Ac4N2O2BrCl in C222 / r²SCAN+D3(BJ)-ATM (remark: doubtful: it includes the strain energy of another functional's geometry) / excess enthalpy over a mechanical mixture of I$\bar{4}$m2 Ac$_2$NOBr and I$\bar{4}$m2 Ac$_2$NOCl: 1.387 meV per atom